We ran optB86b-vdW on a bilayer of α-In2Se3 (fourfold side down) on α-In2Se3 (fourfold side up) in AcBbA BcCaB stacking (sites lettered from the bottom, anions in capitals) (remark: not checked against measurements; a layer's own planes slip at some shifts, so it may keep its form only by symmetry) and found that its electrostatic potential step (vacuum above minus below) is -10.3 mV, its interlayer shear mode of rigid layers is 12.0 cm-1, its interlayer breathing mode of rigid layers is 21.0 cm-1 and its mean electrostatic potential at the upper layer's atoms minus the lower's is -10.8 mV.
When a bilayer of MoSSe (S-Mo-Se from the bottom) on MoSe2 in AbA AcA stacking (sites lettered from the bottom, anions in capitals, strained to a common lattice) is calculated with optB86b-vdW (remark: not checked against measurements), the electrostatic potential step (vacuum above minus below) is 673.6 mV.
We ran HSE06-D3(BJ) on r²SCAN+rVV10 geometries on a 5-layer stack of WSe2 in AbA BcB AbA CaC AbA stacking (sites lettered from the bottom, anions in capitals) (remark: not checked against measurements) and found that its electrostatic potential step (vacuum above minus below) is 1.6 mV and its out-of-plane 2D polarization (positive upward) is 0.014 pC/m.
When antiparallel bilayer HfSe$_{2}$ with AbC AcB stacking (under a vertical pressure of 2 GPa, sites lettered from the bottom, anions in capitals) is calculated with optB86b-vdW (remark: not checked against measurements), the electrostatic potential step (vacuum above minus below) is 98.6 mV, the interlayer shear mode of rigid layers is 16.2 cm-1, the interlayer breathing mode of rigid layers is 37.6 cm-1 and the mean electrostatic potential at the upper layer's atoms minus the lower's is 81.1 mV.
We ran rev-vdW-DF2 on 1L-WSSe on 1L-MoSe$_{2}$ (AbA/BaB, S-W-Se bottom to top) (sites lettered from the bottom, anions in capitals, strained to a common lattice) (remark: not checked against measurements) and found that its electrostatic potential step (vacuum above minus below) is 663.5 mV, its interlayer shear mode of rigid layers is 16.9 cm-1 and its interlayer breathing mode of rigid layers is 30.1 cm-1.
When a 5-layer stack of BN in Ab Bc Cb Bc Ab stacking (sites lettered from the bottom, anions in capitals) is calculated with HSE06-D3(BJ) on r²SCAN+rVV10 geometries (remark: not checked against measurements), the electrostatic potential step (vacuum above minus below) is 0.0 mV and the out-of-plane 2D polarization (positive upward) is 0.000 pC/m.
When a bilayer of H-WSTe (S-W-Te from the bottom) on MoSe2 in AbA BaB stacking (sites lettered from the bottom, anions in capitals, strained to a common lattice) is calculated with HSE06-D3(BJ) on r²SCAN+rVV10 geometries (remark: not checked against measurements), the electrostatic potential step (vacuum above minus below) is 1500.6 mV.
When a parallel bilayer of CdI2-type CaCl2 on InSe midway between AbbA BcA and AbbA CaB stacking (sites lettered from the bottom, anions in capitals, strained to a common lattice) is calculated with rev-vdW-DF2 (remark: not checked against measurements), the electrostatic potential step (vacuum above minus below) is 90.5 mV.
When an antiparallel MoSe$_{2}$-on-WSe$_{2}$ heterobilayer with AbA BaB stacking (sites lettered from the bottom, anions in capitals, strained to a common lattice) is calculated with optB86b-vdW (remark: not checked against measurements), the electrostatic potential step (vacuum above minus below) is -39.2 mV, the interlayer shear mode of rigid layers is 16.8 cm-1 and the interlayer breathing mode of rigid layers is 28.6 cm-1.
When the MoSe$_{2}$/H-MoSTe heterobilayer (AbA CbC stacking, Janus layer Te–Mo–S, all listed bottom to top) (sites lettered from the bottom, anions in capitals, strained to a common lattice) is calculated with optB86b-vdW (remark: not checked against measurements), the electrostatic potential step (vacuum above minus below) is -1292.5 mV, the interlayer shear mode of rigid layers is 9.3 cm-1 and the interlayer breathing mode of rigid layers is 26.4 cm-1.
We ran HSE06-D3(BJ) on r²SCAN+rVV10 geometries on a bilayer van der Waals heterostructure of SnSe$_{2}$ on ZrSe$_{2}$ with parallel AbC AbC stacking (sites lettered from the bottom, anions in capitals, strained to a common lattice) (remark: not checked against measurements) and found that its electrostatic potential step (vacuum above minus below) is -18.2 mV.
We ran rev-vdW-DF2 on a parallel bilayer of GaSe-type AlTe on InSe in AbbA BccB stacking (sites lettered from the bottom, anions in capitals, strained to a common lattice) (remark: not checked against measurements) and found that its electrostatic potential step (vacuum above minus below) is 151.2 mV, its interlayer shear mode of rigid layers is 13.3 cm-1 and its interlayer breathing mode of rigid layers is 24.1 cm-1.
We ran optB86b-vdW on 2L InSe in the parallel AbbA BccB structure (under a vertical pressure of 8 GPa, sites lettered from the bottom, anions in capitals) (remark: not checked against measurements) and found that its electrostatic potential step (vacuum above minus below) is -10.3 mV, its interlayer shear mode of rigid layers is 31.1 cm-1, its interlayer breathing mode of rigid layers is 52.2 cm-1 and its mean electrostatic potential at the upper layer's atoms minus the lower's is -5.2 mV.
When an antiparallel bilayer of HfS2 in AbC AcB stacking (at -4% biaxial strain, sites lettered from the bottom, anions in capitals) is calculated with optB86b-vdW (remark: not checked against measurements), the electrostatic potential step (vacuum above minus below) is 82.6 mV, the interlayer shear mode of rigid layers is 13.2 cm-1, the interlayer breathing mode of rigid layers is 31.7 cm-1 and the mean electrostatic potential at the upper layer's atoms minus the lower's is 70.2 mV.
When a parallel bilayer of PtS2 on H-MoTe2 in AbA BcA stacking (sites lettered from the bottom, anions in capitals, strained to a common lattice) is calculated with rev-vdW-DF2 in Quantum ESPRESSO on VASP's geometries (remark: not checked against measurements), the electrostatic potential step (vacuum above minus below) is -470.4 mV.
We ran HSE06-D3(BJ) on r²SCAN+rVV10 geometries on a 4 ML WS$_{2}$ film with an AbA-CaC-AbA-BcB stacking pattern (sites lettered from the bottom, anions in capitals) (remark: not checked against measurements) and found that its electrostatic potential step (vacuum above minus below) is -49.3 mV and its out-of-plane 2D polarization (positive upward) is -0.437 pC/m.
When an AbC BaC-stacked antiparallel heterobilayer of SnS$_{2}$ on HfS$_{2}$ (sites lettered from the bottom, anions in capitals, strained to a common lattice) is calculated with optB86b-vdW (remark: not checked against measurements), the electrostatic potential step (vacuum above minus below) is -55.0 mV, the interlayer shear mode of rigid layers is 13.9 cm-1 and the interlayer breathing mode of rigid layers is 31.6 cm-1.
We ran HSE06-D3(BJ) on r²SCAN+rVV10 geometries on monolayer MoS$_{2}$ sandwiched between two WS$_{2}$ monolayers in AbA BcB CaC registry (lettered from the bottom) (sites lettered from the bottom, anions in capitals, strained to a common lattice) (remark: not checked against measurements) and found that its electrostatic potential step (vacuum above minus below) is -98.4 mV and its out-of-plane 2D polarization (positive upward) is -0.871 pC/m.